Computed values

Al2Ga3N5 in Imm2 | PET-OMAD-S (machine-learned potential) (remark: without LO-TO splitting) | top zone-centre optical mode: 734 cm-1
GeSiO4 in Cmmm, -2% biaxial strain in the (001) plane | DFT-PBEsol | volume: 8.4 A^3/atom